First-principles data

With rev-vdW-DF2, we obtain for CH3C(C)C(C)CH3* → 2 CH3CC* on the Ru/Si-terminated (110) surface of CsCl-type RuSi (remark: not checked against measurements) a ΔEr (each adsorbed species calculated separately) of 0.95 eV.